According to r²SCAN, an O atom (bonded to 4 In; 3.44 Å from the defect) at an O vacancy holding one H (charge +1; as H on metal; the missing O was bonded to 2 In and 1 Ga; nearest metals In at 2.0 Å, In at 2.1 Å, Ga at 2.8 Å, In at 3.1 Å and Ga at 3.2 Å) in In-Ga-O in the amorphous phase (In:Ga at. ratio 2:1) (remark: such values missed their lab check; a learned potential made the glass; includes a lasting rearrangement of the glass) has a quadrupole coupling C_Q of ¹⁷O of 2.74 MHz and a field-gradient asymmetry η of 0.35.

According to PBEsol ΔSCF on r2SCAN+rVV10 geometries, an N atom (in F4H2NW; bonded to 2 H and W) of the adsorbed product of the step O-WF5* + NH3 → O-WF4(NH2)* + HF (earlier: WF6 binds at O-H and loses F as HF) on α-cristobalite SiO2(101) with 4.9 single silanols per nm² (coverage 0.61 per nm²) (remark: not checked against measurements; the product may have lower forms) has a core-level N 1s binding-energy shift (relative to N bonded to 3 H in gaseous NH3) of -0.89 eV.

At the HSE level, a nitrogen substitutional on oxygen (NO) in β-Ga2O3 (C2/m) (O site, CN = 3 (Ga), d_avg = 1.91 Å, M = 1 μB (q = +4), 0 μB (q = +3)) (remark: it has rearranged away from the named sites; the same atoms are lower as another defect; one charge is never the lowest (negative U); the spin is unsure; the host also self-traps holes; such barriers missed their lab check, and real ones can be far lower) shows a classical capture barrier from the configuration-coordinate curves (hole capture at charge +3) of 0.07 eV and a Marcus capture barrier (hole capture at charge +3) of 0.06 eV.

According to r²SCAN, the Σ29 (423)[11-2] symmetric tilt grain boundary in diamond-cubic Si (remark: not checked against measurements) has a work of separation to the crystal's plain, relaxed faces of 2.53 J/m² and a work of cleaving the perfect crystal on the boundary's planes of 3.32 J/m².

According to HSE06 on r2SCAN geometries, an O atom (bonded to 1 In, 1 Ga and 1 Zn; to 2 In, 1 Ga and 1 Zn without the defect; 2.57 Å from the defect) at an O vacancy holding one H (charge -1; as H on metal; the missing O was bonded to 3 In and 1 Ga; nearest metals Ga at 2.0 Å, Ga at 2.2 Å, In at 2.3 Å, In at 2.3 Å and In at 2.9 Å) in amorphous InGaZnO4 (remark: such values missed their lab check; a learned potential made the glass; metals trap two of the electrons, and in HSE06 such forms are almost never as stable as charge +1; includes a lasting rearrangement of the glass) has a quadrupole coupling C_Q of ¹⁷O of 5.32 MHz.

According to r2SCAN+rVV10, the (10-10)-plane 180° domain wall of wz-Al0.917Mg0.056Ta0.028N (IDB*-type inversion domain wall (zigzag), one random occupation of a 216-site cell) (remark: not checked against measurements) has a wall energy of 238 mJ/m² and a mean barrier for the wall to move one step, held flat of 528 mJ/m².

According to PBEsol ΔSCF on r2SCAN+rVV10 geometries, a Cl atom (bonded to 2 Ir of the surface) of reacted Cl2 (split into 2 × Cl (on Ir)) on Ir(111)-(2×2) with 0.25 ML of O in fcc sites (surface coverage 0.98 nm⁻²) (remark: not checked against measurements; other products may be lower) has a core-level Cl 2p3/2 binding-energy shift (relative to Cl bonded to Cl in gaseous Cl2, after adding the adsorbate-free surface's work function) of -4.05 eV.

At the rev-vdW-DF2 level, SiH3 overlayer on Mo(110) (in-plane cell area 1.12 nm²) shows a work function (0.9 per nm²) of 4.77 eV, a mean Bader charge per adsorbate (0.9 per nm²) of -0.50 e, a work function (1.8 per nm²) of 4.68 eV, a mean Bader charge per adsorbate (1.8 per nm²) of -0.46 e, a work function (2.7 per nm²) of 4.66 eV and a mean Bader charge per adsorbate (2.7 per nm²) of -0.46 e.

According to r2SCAN+rVV10//rev-vdW-DF2, the reaction TaH3Cp2* + H* → TaH3(Cp)* + CpH* on Si-terminated TaSi2(10-12) (remark: the same calculation in rev-vdW-DF2 missed its lab check; a lower path, on which other bonds change too, may exist; only an estimate, as no saddle converged; further bonds break past the saddle) has an activation barrier from the separately adsorbed reactants of 1.94 eV.

At the r²SCAN level, interstitial hydrogen near the Si(001)/SiO2 interface (model 3) (interface 1, 8.3 Å deep in Si, 2 bonded Si neighbours when charged +1, 1 when charged -1) (remark: one site in one model; the same calculation in HSE06 missed its lab check) shows a transition level above valence band of Si (+1/-1) of 0.54 eV.

According to RPBE//r2SCAN+rVV10, the reaction N(g) → N(surface) on initially bare Al(111), after adsorbing 14.5 N per nm² (0.83 nm² cell) (remark: r2SCAN+rVV10 missed its lab check; a rebuilt layer, which a real surface needn't reach) has a mean reaction energy (from zero up to this coverage) of -6.50 eV.

At the RPBE level, Hf-doped Cu(111)/bcc Ta(110) coincidence interface (one solute atom per 0.78 nm², with Ta strained 3.1% and -2.7% to fit a 14:10 surface-cell match at 10.2° rotation) (remark: the same calculation in r2SCAN missed its lab check; an idealized interface, with no sites tried inside the Ta; the conductor would break within itself first) shows a Rice-Wang change in the work of separation per solute atom (negative if embrittling) (solute on the Cu fracture surface) of 0.27 eV.